{"compound": "Pt2CdGa", "space_group": "P4/mmm", "method": "LAK", "remark": "doubtful", "average Fermi velocity [10⁵ m/s]": 8.613}
{"compound": "LaY2Cu", "space_group": "P4mm", "method": "AM05", "remark": "doubtful", "average Fermi velocity [10⁵ m/s]": 2.382}
{"compound": "BaLa", "space_group": "P-3m1", "system": "cell parameters taken from BaSr", "method": "WC", "remark": "doubtful", "average Fermi velocity [10⁵ m/s]": 1.760}
{"compound": "MgScZnPt", "space_group": "P4mm", "method": "PBEsol", "remark": "doubtful", "average Fermi velocity [10⁵ m/s]": 5.180}
{"compound": "LaScCu2", "space_group": "Fm-3m", "method": "PBEsol+SOC", "remark": "doubtful", "average Fermi velocity [10⁵ m/s]": 2.826}
{"compound": "Ni2AuZn", "space_group": "Cmmm", "method": "vdW-DF3-opt2", "remark": "doubtful", "average Fermi velocity [10⁵ m/s]": 3.299}
{"compound": "LaTiPd2", "space_group": "P4/mmm", "system": "cell parameters taken from LaScPd2", "method": "HSE06", "remark": "doubtful", "average Fermi velocity [10⁵ m/s]": 4.300}
{"compound": "SrCa2Si", "space_group": "P4/mmm", "method": "PBEsol", "average Fermi velocity [10⁵ m/s]": 3.552, "ħω_p (directional average) [eV]": 3.676, "ħω_p,ab [eV]": 3.745, "c-axis unscreened plasma energy [eV]": 3.532, "ρ × λ (directional average) [10⁻¹⁶ Ω m²]": 17.84, "in-plane ρ_0 × λ (⊥ c) [10⁻¹⁶ Ω m²]": 19.02}
{"compound": "MgAl3", "space_group": "Pm-3m", "system": "on the lattice of MgGa3", "method": "r2SCAN", "remark": "doubtful", "average Fermi velocity [10⁵ m/s]": 13.41}
{"compound": "AuSn", "space_group": "P-6m2", "system": "cell parameters taken from AuAl", "method": "LDA", "remark": "doubtful", "average Fermi velocity [10⁵ m/s]": 9.806}
{"compound": "PdCuGa2", "space_group": "P4/mmm", "system": "cell parameters taken from PdCuAl2", "method": "PBEsol", "remark": "doubtful", "average Fermi velocity [10⁵ m/s]": 10.50}
{"compound": "Nb3Zn", "space_group": "Pm-3m", "method": "SG4", "remark": "doubtful", "average Fermi velocity [10⁵ m/s]": 3.558}
{"compound": "Ca3Mg", "space_group": "P-6m2", "method": "HSE06", "remark": "doubtful", "average Fermi velocity [10⁵ m/s]": 4.436}
{"compound": "InZn2Sn", "space_group": "Fm-3m", "method": "WC", "remark": "doubtful", "average Fermi velocity [10⁵ m/s]": 10.05}
{"compound": "Ag2SbTe", "space_group": "P-6m2", "method": "LDA (VWN)", "remark": "doubtful", "average Fermi velocity [10⁵ m/s]": 7.663}
{"compound": "SrZn2In", "space_group": "F-43m", "method": "HSE06", "remark": "doubtful", "average Fermi velocity [10⁵ m/s]": 10.20}
{"compound": "L12 CrPt3", "method": "BEEF-vdW", "remark": "doubtful", "average Fermi velocity [10⁵ m/s]": 2.752}
{"compound": "Ni2CuAl", "space_group": "P4/mmm", "method": "LAK", "remark": "doubtful", "average Fermi velocity [10⁵ m/s]": 4.544}
{"compound": "Nb2Ag", "space_group": "I4/mmm", "method": "BEEF-vdW", "remark": "doubtful", "average Fermi velocity [10⁵ m/s]": 4.882}
{"compound": "PdAg3", "space_group": "Pm-3m", "method": "PBEsol+SOC", "average Fermi velocity [10⁵ m/s]": 8.732}
{"compound": "Hg3Cu", "space_group": "I4/mmm", "method": "r2SCAN", "remark": "doubtful", "average Fermi velocity [10⁵ m/s]": 10.78}
{"compound": "TiPtNiZn", "space_group": "I-4m2", "system": "ε = -2.25% along [100], all other strain components zero", "method": "MGGAC", "average Fermi velocity [10⁵ m/s]": 1.671}
{"compound": "Ca3Al", "space_group": "Pm-3m", "method": "PBEsol", "average Fermi velocity [10⁵ m/s]": 2.202, "Hill shear modulus [GPa]": 11.70, "isotropic Young's modulus in the Voigt–Reuss–Hill (VRH) scheme [GPa]": 30.61, "elastic stiffness constant C11 [GPa]": 30.51, "elastic stiffness constant C12 [GPa]": 24.67, "elastic stiffness constant C44 [GPa]": 26.61}
{"compound": "WMoCo2", "space_group": "Cmmm", "method": "LAK", "remark": "doubtful", "average Fermi velocity [10⁵ m/s]": 5.031}